compound	space group	case	expt.	theory	remark	result
GaAlInSbAs2	C2	-	-	HSE06 hybrid DFT	doubtful: it includes the strain energy of another functional's geometry	energy of mixing from InAl2SbAs2 and InGa2SbAs2 in the Imm2 structure 1.524 meV/atom
WTaS4	-	two-dimensional crystal	-	r2SCAN meta-GGA	-	density of states within about 0.4 eV of the Fermi level 0.392 states/eV per atom
Bi2Sb2Se3Te2S	Cm	-	-	PBE+D3(BJ)	-	density 6.854 g/cm³; mean distance to the nearest neighbour 2.882 Å; lattice constant a 19.65 Å; lattice constant b 4.138 Å; lattice constant c 7.118 Å; β of the conventional cell 96.89 °
galena (PbS)	-	(110) slab, 10.6 Å thick	PbS (Fm-3m): work function = 4.8 eV	DFT (PBE)	-	work function 4.2 eV